IrSi₃As₃ (No. 8) by r2SCAN meta-GGA -> density ρ 6.41 g/cm^3, energy above the convex hull of competing phases -21 meV per atom, E_coh 4.60 eV/atom
KBrF2 (P4/mmm) by r2SCAN meta-GGA -> density ρ 3.07 g/cm^3, energy above the convex hull of competing phases 59 meV per atom, E_coh 2.80 eV/atom
Ti₂AsTe₂ (No. 164) by r2SCAN+D4 -> density ρ 6.01 g/cm^3, energy above the convex hull of competing phases -2 meV per atom, DOS at the Fermi level 0.44 per eV per atom
NaYSi₂O₈H₄ (No. 82) by r2SCAN+rVV10 -> density ρ 3.38 g/cm^3, E_coh 5.33 eV/atom
LiAgNi2F6 (Immm) by r2SCAN meta-GGA -> density ρ 5.14 g/cm^3, energy above the convex hull of competing phases 35 meV per atom, E_coh 4.09 eV/atom
GdNi₂B₂C (gadolinium nickel borocarbide) (No. 139) by r2SCAN meta-GGA -> density ρ 7.84 g/cm^3, energy above the convex hull of competing phases -29 meV per atom, E_coh 6.08 eV/atom, DOS at the Fermi level 0.41 per eV per atom
VLiRb₂Cl₆ (No. 166) by r2SCAN meta-GGA -> density ρ 2.93 g/cm^3, energy above the convex hull of competing phases -8 meV per atom, E_coh 3.58 eV/atom
Pt₃SrB (No. 227), no spin by r2SCAN meta-GGA -> density ρ 12.06 g/cm^3, E_coh 5.41 eV/atom, DOS at the Fermi level 0.38 per eV per atom
PbHgCa (No. 194) by r2SCAN meta-GGA -> density ρ 8.70 g/cm^3, energy above the convex hull of competing phases 96 meV per atom, E_coh 2.22 eV/atom, DOS at the Fermi level 0.31 per eV per atom
SnMnIr₂ (No. 139) by r2SCAN meta-GGA -> density ρ 15.01 g/cm^3, energy above the convex hull of competing phases 34 meV per atom, E_coh 5.51 eV/atom, DOS at the Fermi level 0.26 per eV per atom
OH₂SeCl₂ (No. 1) by r2SCAN+rVV10 -> density ρ 2.67 g/cm^3, energy above the convex hull of competing phases 96 meV per atom, E_coh 2.80 eV/atom
Ba₃Se₄I₂ (No. 15) by r2SCAN+rVV10 -> density ρ 5.05 g/cm^3, energy above the convex hull of competing phases -6 meV per atom, E_coh 4.07 eV/atom